Simulation summary

| crystal | case | functional | remark | result |
|---|---|---|---|---|
| amorphous phase of In-Ga-Zn-O with 10:1:1 cation stoichiometry | O atom (bonded to 2 In and 1 Ga; 1.93 Å from the defect) at interstitial H (charge -1; as a hydroxyl; nearest metals In at 2.5 Å, In at 2.7 Å, In at 2.8 Å, Ga at 2.8 Å and Ga at 2.9 Å) | r²SCAN | such values missed their lab check; a learned potential made the glass; it may ionize in a larger cell; metals trap two of the electrons, and in HSE06 such forms are almost never as stable as charge +1 | nuclear quadrupole coupling constant C_Q of ¹⁷O 4.38 MHz; EFG tensor asymmetry 0.24 |
| amorphous indium zinc oxide with an atomic In:Zn ratio of 1:1 | O atom (neighbours Zn at 1.93 Å (which has 4 O), Zn at 1.94 Å (3 O), Zn at 2.15 Å (4 O), In at 2.22 Å (5 O); 2.66 Å from the defect) at an O vacancy holding one H (charge +1; as H on metal; the missing O was bonded to 1 In and 3 Zn; nearest metals In at 1.8 Å, Zn at 2.1 Å, Zn at 2.3 Å, Zn at 3.1 Å and Zn at 3.3 Å) | LAK on r2SCAN geometries | such values missed their lab check; a learned potential made the glass; includes a lasting rearrangement of the glass | nuclear quadrupole coupling constant C_Q of ¹⁷O -3.27 MHz; EFG tensor asymmetry 0.54 |
| amorphous gallium zinc oxide with an atomic Ga:Zn ratio of 5:1 | O atom (bonded to 3 Ga at 1.85 to 1.90 Å) (the lower in coupling of 2 such), defect-free quenched configuration #3 | r2SCAN with semicore states | such values missed their lab check; a learned potential made the glass | nuclear quadrupole coupling constant C_Q of ¹⁷O 5.06 MHz |
| amorphous form of InGaZnO4 | O atom (bonded to 1 In, 1 Ga and 1 Zn; 2.52 Å from the defect) at an O vacancy holding one H (charge -1; as H on metal; the missing O was bonded to 2 Ga and 1 Zn; nearest metals Ga at 1.4 Å, Zn at 1.9 Å, Ga at 2.3 Å, Ga at 3.0 Å and Zn at 3.4 Å) | r²SCAN | such values missed their lab check; a learned potential made the glass; it may ionize in a larger cell; metals trap two of the electrons, and in HSE06 such forms are almost never as stable as charge +1 | nuclear quadrupole coupling constant C_Q of ¹⁷O 4.55 MHz; EFG tensor asymmetry 0.33 |
| amorphous indium zinc oxide with an atomic In:Zn ratio of 5:1 | O atom (bonded to 4 In; 3.11 Å from the defect) at an O vacancy holding one H (charge -1; as H on metal; the missing O was bonded to 3 In; nearest metals In at 1.8 Å, In at 2.1 Å, In at 2.4 Å, In at 3.4 Å and In at 3.6 Å) | r²SCAN | such values missed their lab check; a learned potential made the glass; it may ionize in a larger cell; metals trap two of the electrons, and in HSE06 such forms are almost never as stable as charge +1 | nuclear quadrupole coupling constant C_Q of ¹⁷O -1.81 MHz; EFG tensor asymmetry 0.47 |
| amorphous indium gallium oxide with an atomic In:Ga ratio of 1:1 | O atom (bonded to 3 In and 1 Ga at 1.96 to 2.25 Å), defect-free quenched configuration #7 | r2SCAN with semicore states | such values missed their lab check; a learned potential made the glass | nuclear quadrupole coupling constant C_Q of ¹⁷O -1.78 MHz |
| amorphous In-Ga-Zn oxide (In:Ga:Zn = 3:1:2) | O atom (bonded to 1 In, 1 Ga and 1 Zn; 2.72 Å from the defect) at an O vacancy with one H 2.1 Å away (charge -1; as H on metal; the missing O was bonded to 3 In; the metals nearest to the vacant site are In at 1.8 Å, In at 2.1 Å, In at 2.5 Å, In at 3.7 Å and In at 3.7 Å) | HSE06 on r2SCAN geometries | such values missed their lab check; a learned potential made the glass; the structure isn't a minimum in HSE06; it may ionize in a larger cell; metals trap two of the electrons, and in HSE06 such forms are almost never as stable as charge +1 | nuclear quadrupole coupling constant C_Q of ¹⁷O -5.33 MHz |
| amorphous phase of In-Ga-Zn-O with 1:4:1 cation stoichiometry | O atom (bonded to 3 Ga at 1.82 to 1.97 Å), defect-free quenched configuration #5 | LAK on r2SCAN geometries | such values missed their lab check; a learned potential made the glass | nuclear quadrupole coupling constant C_Q of ¹⁷O 5.26 MHz |
| amorphous Ga2O3 | O atom (bonded to 3 Ga; 3.32 Å from the defect) at an O vacancy (charge +2; the missing O was bonded to 3 Ga; nearest metals Ga at 1.9 Å, Ga at 2.1 Å, Ga at 2.4 Å, Ga at 3.5 Å and Ga at 3.5 Å) | HSE06 on r2SCAN geometries | such values missed their lab check; a learned potential made the glass | nuclear quadrupole coupling constant C_Q of ¹⁷O 5.47 MHz |
| amorphous indium zinc oxide with an atomic In:Zn ratio of 2:1 | O atom (of a hydroxyl; neighbours Zn at 1.99 Å (which has 4 O), In at 2.15 Å (5 O), Zn at 2.32 Å (5 O); H at 0.987 Å; 0.99 Å from the defect) at interstitial H (charge +1; as a hydroxyl; nearest metals Zn at 2.3 Å, Zn at 2.4 Å, In at 2.7 Å, Zn at 2.9 Å and In at 2.9 Å) | LAK on r2SCAN geometries | such values missed their lab check; a learned potential made the glass | nuclear quadrupole coupling constant C_Q of ¹⁷O -4.23 MHz; EFG tensor asymmetry 0.60 |
| amorphous In-Ga-Zn oxide (In:Ga:Zn = 1:1:2) | O atom (bonded to 1 In and 2 Ga at 1.87 to 2.11 Å), defect-free, quenched sample 7 | r2SCAN with semicore states | such values missed their lab check; a learned potential made the glass | nuclear quadrupole coupling constant C_Q of ¹⁷O 6.39 MHz |
| amorphous phase of In-Ga-Zn-O with 5:1:3 cation stoichiometry | O atom (bonded to 2 In, 1 Ga and 1 Zn; 2.79 Å from the defect) at an O vacancy with one H 3.8 Å away (charge -1; as H on metal; the missing O was bonded to 1 Ga and 2 Zn; the metals nearest to the vacant site are In at 1.6 Å, In at 1.8 Å, Zn at 1.9 Å, Zn at 3.5 Å and In at 3.6 Å) | HSE06 on r2SCAN geometries | such values missed their lab check; a learned potential made the glass; it may ionize in a larger cell; metals trap two of the electrons, and in HSE06 such forms are almost never as stable as charge +1 | nuclear quadrupole coupling constant C_Q of ¹⁷O 3.57 MHz |
| amorphous gallium zinc oxide with an atomic Ga:Zn ratio of 1:5 | O atom (bonded to 1 Ga and 3 Zn; 3.79 Å from the defect) at an O vacancy (charge +2; the missing O was bonded to 4 Zn; nearest metals Zn at 1.9 Å, Zn at 2.0 Å, Zn at 2.3 Å, Zn at 2.4 Å and Ga at 2.9 Å) | HSE06 on r2SCAN geometries | such values missed their lab check; a learned potential made the glass | nuclear quadrupole coupling constant C_Q of ¹⁷O -2.78 MHz |
| amorphous phase of In-Ga-Zn-O with 4:1:1 cation stoichiometry | O atom (bonded to 4 In; to 3 In without the defect; 3.73 Å from the defect) at interstitial H (charge -1; as a hydroxyl; nearest metals In at 2.6 Å, In at 2.6 Å, In at 2.7 Å, Ga at 3.1 Å and In at 3.1 Å) | HSE06 on r2SCAN geometries | such values missed their lab check; a learned potential made the glass; metals trap two of the electrons, and in HSE06 such forms are almost never as stable as charge +1; includes a lasting rearrangement of the glass | nuclear quadrupole coupling constant C_Q of ¹⁷O 2.88 MHz |
| amorphous gallium zinc oxide with an atomic Ga:Zn ratio of 1:1 | O atom (bonded to 2 Ga and 2 Zn at 1.92 to 2.09 Å), defect-free quenched configuration #8 | LAK on r2SCAN geometries | such values missed their lab check; a learned potential made the glass | nuclear quadrupole coupling constant C_Q of ¹⁷O 2.97 MHz |
| amorphous In-Ga-Zn oxide (In:Ga:Zn = 5:1:6) | O atom (bonded to 2 In and 1 Zn; to 3 In and 1 Zn without the defect; 2.89 Å from the defect) at an O vacancy holding one H (charge -1; as H on metal; the missing O was bonded to 1 In and 2 Zn; nearest metals Zn at 1.9 Å, Zn at 2.0 Å, In at 2.4 Å, In at 2.7 Å and Zn at 2.8 Å) | LAK on r2SCAN geometries | such values missed their lab check; a learned potential made the glass; metals trap two of the electrons, and in HSE06 such forms are almost never as stable as charge +1 | nuclear quadrupole coupling constant C_Q of ¹⁷O 1.90 MHz |
| amorphous In-Zn oxide (In:Zn = 1:2) | O atom (bonded to 2 In and 2 Zn at 1.92 to 2.40 Å), defect-free, quenched sample 4 | r2SCAN with semicore states | such values missed their lab check; a learned potential made the glass | nuclear quadrupole coupling constant C_Q of ¹⁷O -2.20 MHz |
| amorphous gallium zinc oxide with an atomic Ga:Zn ratio of 1:2 | O atom (bonded to 1 Ga and 3 Zn at 1.84 to 2.14 Å), defect-free quenched configuration #6 | r2SCAN with semicore states | such values missed their lab check; a learned potential made the glass | nuclear quadrupole coupling constant C_Q of ¹⁷O 2.46 MHz |
| amorphous In-Ga-Zn oxide (In:Ga:Zn = 3:1:1) | O atom (bonded to 2 In, 1 Ga and 1 Zn; 3.41 Å from the defect) at interstitial H (charge -1; as H on metal; nearest metals In at 1.8 Å, In at 1.9 Å, In at 3.1 Å, In at 3.3 Å and Ga at 3.4 Å) | HSE06 on r2SCAN geometries | such values missed their lab check; a learned potential made the glass; usually not the lowest form at this charge | nuclear quadrupole coupling constant C_Q of ¹⁷O -2.17 MHz |
| amorphous In-Ga-Zn oxide (In:Ga:Zn = 3:2:1) | O atom (bonded to 1 In and 2 Ga; 2.65 Å from the defect) at an O vacancy (charge 0; the missing O was bonded to 1 In, 1 Ga and 2 Zn; nearest metals In at 1.7 Å, Zn at 1.9 Å, Zn at 2.2 Å, Ga at 2.6 Å and In at 3.6 Å) | LAK on r2SCAN geometries | such values missed their lab check; a learned potential made the glass; includes a lasting rearrangement of the glass; the sign means little, as η is near 1 | nuclear quadrupole coupling constant C_Q of ¹⁷O -4.64 MHz |
| amorphous indium zinc oxide with an atomic In:Zn ratio of 1:5 | O atom (bonded to 4 Zn; 3.26 Å from the defect) at an O vacancy (charge 0; the missing O was bonded to 1 In and 3 Zn; nearest metals Zn at 1.3 Å, Zn at 1.5 Å, Zn at 2.1 Å, In at 2.6 Å and In at 3.4 Å) | HSE06 on r2SCAN geometries | such values missed their lab check; a learned potential made the glass; includes a lasting rearrangement of the glass; the sign means little, as η is near 1 | nuclear quadrupole coupling constant C_Q of ¹⁷O -1.94 MHz |
| amorphous gallium zinc oxide with an atomic Ga:Zn ratio of 2:1 | O atom (bonded to 3 Ga; 2.93 Å from the defect) at interstitial H (charge +1; as a hydroxyl; nearest metals Ga at 2.3 Å, Ga at 2.6 Å, Ga at 2.7 Å, Ga at 3.1 Å and Ga at 3.3 Å) | LAK on r2SCAN geometries | such values missed their lab check; a learned potential made the glass; includes a lasting rearrangement of the glass | nuclear quadrupole coupling constant C_Q of ¹⁷O 5.19 MHz |
| amorphous In-Ga oxide (In:Ga = 1:5) | O atom (bonded to 3 Ga; 2.92 Å from the defect) at an O vacancy holding one H (charge +1; as H on metal; the missing O was bonded to 1 In and 2 Ga; nearest metals Ga at 1.6 Å, In at 2.3 Å, Ga at 2.7 Å, Ga at 2.9 Å and Ga at 3.2 Å) | LAK on r2SCAN geometries | such values missed their lab check; a learned potential made the glass; includes a lasting rearrangement of the glass | nuclear quadrupole coupling constant C_Q of ¹⁷O 5.05 MHz |
| amorphous indium gallium oxide with an atomic In:Ga ratio of 1:2 | O atom (bonded to 2 In and 1 Ga; 3.87 Å from the defect) at interstitial H (charge +1; as a hydroxyl; nearest metals Ga at 2.2 Å, Ga at 2.4 Å, Ga at 2.7 Å, Ga at 2.7 Å and Ga at 2.8 Å) | HSE06 on r2SCAN geometries | such values missed their lab check; a learned potential made the glass; includes a lasting rearrangement of the glass | nuclear quadrupole coupling constant C_Q of ¹⁷O 3.83 MHz |